CsInUBr6 (space group P-31c) was studied in HSE06 hybrid DFT, where its computed band gap equals 2.54 eV. Within r2SCAN meta-GGA, GePd (space group P63/mmc, No. 194) is found to have a computed band gap of 0.00 eV. Within HSE06 hybrid DFT, CrF11NaZr2 (space group C2/m, No. 12) is found to have a computed band gap of 3.36 eV. HfLaRh (space group P4/nmm, No. 129) was studied in r2SCAN meta-GGA, where its computed band gap equals 0.00 eV.